gas-phase dissociation ZnCl(NEt2) → ZnCl + NEt2
functional: PBE0-D3(BJ)//ωB97X-D3(BJ)
remark: not checked against measurements
bond dissociation energy at 0 K: 2.81 eV

gas-phase dissociation WMe6 → WMe5 + CH3
functional: r2SCAN-D4//ωB97X-D3(BJ)
remark: not checked against measurements
bond dissociation energy at 0 K: 1.37 eV

F atom loss from gaseous MoF2 to form MoF
functional: CCSD(T)//ωB97X-D3(BJ)
remark: not checked against measurements
bond dissociation energy at 0 K: 5.25 eV

the gas-phase dissociation (CH2SiCl2)2 → C2H4Cl3Si2 (SMILES Cl[Si]1C[Si](Cl)(Cl)C1) + Cl, parent molecule: 1,1,3,3-tetrachloro-1,3-disilacyclobutane
functional: B2GP-PLYP-D3(BJ)//ωB97X-D3(BJ)
remark: not checked against measurements
bond dissociation energy at 0 K: 4.70 eV

the gas-phase dissociation YI2(OH) → YI(OH) + I
functional: r2SCAN-D4//ωB97X-D3(BJ)
remark: not checked against measurements
bond dissociation energy at 0 K: 3.92 eV

gas-phase dissociation TiCpCl3 → TiCl3 + Cp
functional: r2SCAN-D4//ωB97X-D3(BJ)
remark: not checked against measurements
bond dissociation energy at 0 K: 3.21 eV

gas-phase dissociation SnMe3(OSiMe3) → SnMe3 + OSiMe3
functional: B2GP-PLYP-D3(BJ)//ωB97X-D3(BJ)
remark: not checked against measurements
bond dissociation energy at 0 K: 4.45 eV

gas-phase dissociation SiCl(OMe)2 → Si(OMe)2 + Cl
functional: ωB97M-V//ωB97X-D3(BJ)
remark: not checked against measurements
bond dissociation energy at 0 K: 2.60 eV

H atom loss from gaseous SnH2(OH) to form SnH(OH)
functional: r2SCAN-D4//ωB97X-D3(BJ)
remark: not checked against measurements
bond dissociation energy at 0 K: 1.61 eV

gas-phase dissociation GaMe(iPr) → GaMe + iPr
functional: CCSD(T)//ωB97X-D3(BJ)
remark: not checked against measurements
bond dissociation energy at 0 K: 1.04 eV

B + F dissociation channel of the isolated BF molecule
functional: r2SCAN-D4//ωB97X-D3(BJ)
remark: not checked against measurements
bond dissociation energy at 0 K: 7.72 eV

Br atom loss from gaseous GaFBr to form GaF
functional: CCSD(T)//ωB97X-D3(BJ)
remark: not checked against measurements
bond dissociation energy at 0 K: 1.26 eV